{"compound": "interstitial H near the interface of GeO2 on Ge(110)", "system": "5.6 Å into the amorphous GeO2 from interface 2, bonded to 1 O at charge +1, bonded to 1 O at charge -1", "method": "HISS", "remark": "one site in one model; a metastable level in HSE06; its rebonding leaves an atom further out short of a bond; the H stays a proton, with its electrons on the stack's own atoms; the same calculation in HSE06 missed its lab check", "Fermi energy relative to the Ge VBM at which charge states 0 and -1 are equally stable [eV]": 0.61}
{"compound": "rutile TiO2", "space_group": "P42/mnm", "system": "Pt-for-Ti substitution (Pt_{Ti}), charge -1, spin 1/2, about D2h symmetry, nucleus: Pt with 6 O at 2.02 to 2.08 Å, part of the defect and with the most spin", "method": "r²SCAN on HSE06 geometries", "remark": "transition-metal guests' couplings missed their lab check; the orbital term is left out, and may be large; in a test radical the isotropic part was over 25% off the all-electron value", "anisotropic ¹⁹⁵Pt hyperfine coupling constant b (A∥ = a + 2b) [MHz]": 148}
{"compound": "Zr-on-Al substitutional defect near the amorphous ZrO2/amorphous Al2O3 heterointerface", "system": "0.8 Å into the amorphous Al2O3 from interface 1, at a site bonded to 5 O", "method": "TASK", "remark": "one site in one model; includes a wider rearrangement of the stack; not converged with the cell's size; the same calculation in HSE06 missed its lab check", "effective correlation energy U_eff at charge state 0 [eV]": -0.10}
{"compound": "interstitial H in amorphous In-Zn oxide (In:Zn = 1:5)", "system": "mean over samples", "method": "HISS + transition-state theory with r²SCAN prefactors", "remark": "a learned potential made the glass; the activation energy is too high, to judge by measurements", "log10 of the effective defect diffusivity in cm²/s at 100 °C, Fermi level at the conduction band minimum, including trapping at charge -1": -17.3}